1. NbS$_{4}$Ti (P2/m, no. 10): r2SCAN+rVV10, from the Fermi surface mean plasma frequency 3.41 eV
2. BaGa$_{2}$O$_{4}$ (P2$_{1}$, no. 4): TASK computed excess of the least direct gap over the band gap in TASK 0.00 eV
3. Tl6Ti2O7 (C2/m): r2SCAN+rVV10 density 7.95 g/cm³, energy above competing phases 14 meV/atom, cohesive energy 4.72 eV/atom
4. AlF$_{6}$Sc (R$\bar{3}$, no. 148): DD-r2SCANH excess of the least direct gap over the band gap by DD-r2SCANH 0.00 eV
5. Co$_{3}$MgSb$_{3}$V$_{2}$ (Imm2, no. 44): r²SCAN volume 16.4 Å³ per atom
6. Bi$_{2}$Ca (Cmcm, no. 63): rev-vdW-DF2 net moment 0.00 μB per atom
7. Br$_{3}$NaSn (R3c, no. 161): DD-r2SCANH with spin-orbit coupling excess of the least direct gap over the band gap by DD-r2SCANH 0.01 eV
8. Cl$_{2}$I$_{4}$Sn$_{3}$ (Pnma, no. 62): HSE06 computed least direct gap 3.04 eV, computed band gap with spin-orbit coupling 2.81 eV
9. Ge$_{3}$O$_{8}$Ti (Cmmm, no. 65): HSE06 net moment 0.00 μB per atom
10. CuMoO$_{4}$-III (P$\bar{1}$, no. 2): r2SCAN+U largest atomic moment 0.72 μB, magnetisation 0.00 T, lead of parallel spins over the best other order -12 meV per magnetic atom
11. As$_{6}$KRbSi$_{6}$ (Cm, no. 8): r2SCAN+rVV10 volume 26.0 Å³ per atom
12. CuNaO$_{2}$ (Cmcm, no. 63), temperature: 300: Boltzmann equation in PET-MAD, on a structure that the potential relaxed and DFT didn't share of the heat-carrying phonons' scattering that is by four-phonon collisions at 300 K by the Boltzmann equation in a learned potential 16.0 %, lattice thermal conductivity along a at 300 K by the Boltzmann equation in a learned potential 25.62 W/(m K), lattice thermal conductivity along b at 300 K by the Boltzmann equation in a learned potential 3.06 W/(m K), lattice thermal conductivity along c at 300 K by the Boltzmann equation in a learned potential 3.90 W/(m K)
13. Ca2PtInGaAs3 (P3m1): r2SCAN+rVV10 volume 23.1 Å³ per atom
14. GeI$_{2}$ (P6$_{3}$/mmc, no. 194), temperature: 600, bands: hse06, carriers: electrons, doping: 19: phonons at Γ and the response to a field (r2SCAN+D4) static permittivity, as AMSET was given it 20.9, polar phonon's effective energy 18 meV
15. AgBrF$_{3}$HSr$_{3}$ (Pmmn, no. 59): r²SCAN volume 20.1 Å³ per atom
16. Si2B7P7 (R3m), (11-20) surface: r²SCAN surface energy 1.97 J/m²
17. GaSiAsSe (P-6m2): r2SCAN+D4 bulk modulus 34 GPa
18. Lu$_{5}$OSn$_{3}$ (I4/mcm, no. 140): r2SCAN+rVV10 volume 23.5 Å³ per atom
19. Ga$_{5}$La$_{3}$O$_{12}$ (Pm, no. 6): HSE06 net moment 0.00 μB per atom
20. B$_{3}$NTa$_{3}$(010) slab (Cmcm, no. 63): r²SCAN work function 2.47 eV
21. Li6Mg3CrGe2O12 (Pm): r2SCAN+U density 3.24 g/cm³, energy above competing phases 27 meV/atom
22. BaBi$_{2}$O$_{4}$ (C2/c, no. 15): r2SCAN+rVV10 net moment 0.00 μB per atom
23. BaBr$_{3}$Na (Cmcm, no. 63): DD-RSH-CAM with spin-orbit coupling computed excess of the least direct gap over the band gap by DD-RSH-CAM 0.20 eV
24. CsGaBr4 (Pna21), temperature: 300: Boltzmann equation in the hybrid HSE06 mean width of the phonons, as a share of their frequency, at 300 K by the Boltzmann equation in HSE06 45.02 %